Q: What does r2SCAN+rVV10 with PBEsol's Born charges and ε∞ give for perovskite SrHfO₃ with 2 substitutional Ga_Hf and 1 V_O in 8 formula units (lowest arrangement found, stress-free, space group Amm2, pseudocubic axes a ≤ b ≤ c, single domain at 0 K and fixed strain) (remark: this method missed its lab check)?
A: The smallest principal value of the zero-frequency dielectric tensor is 21.0, the principal static dielectric constant ε2 (ε1 ≤ ε2 ≤ ε3) is 27.7 and the maximum static dielectric eigenvalue ε_max is 30.6.